Simulation summary

According to PET-OMAD-S (machine-learned potential), Sc4LiAg3 (P4/mmm) has a second-order elastic constant C44 of 42.79 GPa, a Poisson's ratio (Voigt–Reuss–Hill average) of 0.312, a longitudinal acoustic velocity (polycrystalline average) of 4.363 km s⁻¹, a transverse acoustic velocity v_T in polycrystalline form of 2.279 km s⁻¹ and a Debye temperature Θ_D from the average sound velocity of 282.1 K. At the PET-MAD-S 1.6 (machine-learned potential) level, As₃Ga₂In₄N₃ (P4̄m2) shows a second-order elastic constant C44 of 44.54 GPa, a Poisson's ratio (Voigt–Reuss–Hill average) of 0.316, a Vickers hardness (empirical model) of 5.773 GPa, a longitudinal acoustic velocity (polycrystalline average) of 4.827 km s⁻¹, a transverse acoustic velocity v_T in polycrystalline form of 2.505 km s⁻¹ and a Debye temperature Θ_D from the average sound velocity of 309.3 K.